Simulation summary

CaCdGa3 in I-4m2
functional: AM05
calculated band-gap energy: 0.0 eV

Sn5S2Se2Te in R3m, +2.4% biaxial strain in the (10-10) plane, other dimensions held
functional: SCAN+rVV10
remark: doubtful: the cells may differ in a second way, such as a distortion that only some of them made, so their differences needn't come from the stated change
calculated band-gap energy: 0.3 eV

HfRuI6 in P-31m, (0001) biaxial strain, ε = +0.75%
functional: r²SCAN+D3(BJ)
strain energy: 0.295 meV/atom
direction-averaged in-plane stress σip (positive for tension): 0.169 GPa

In2Ag2SnSb in P4mm
functional: OFR2
density of states within about 0.2 eV of the Fermi energy: 0.355 states/eV per atom

Hf2MoCu in P4/mmm, with the lattice vectors of Hf2MoPt
functional: r2SCAN
bulk resistivity at room temperature: 29 micro-ohm cm

Mn2PtNi9 in P-3m1
functional: HSE12
cell volume per atom: 12 A^3/atom

MoTaC2 in P63/mmc, with the lattice vectors of MoVC2
functional: r2SCAN
bulk resistivity at room temperature: 28 micro-ohm cm

hexagonal-diamond Ge
functional: PBEsol
Hill shear modulus: 47.08 GPa
modulus of elasticity (Hill average): 114.8 GPa
elastic tensor component C11: 136.6 GPa
elastic tensor component C12: 39.60 GPa
elastic tensor component C13: 24.87 GPa
elastic tensor component C33: 159.2 GPa
observed: Ge (Fd-3m): shear modulus = 52 GPa (300 K), Young's modulus = 131.7 GPa (298 K)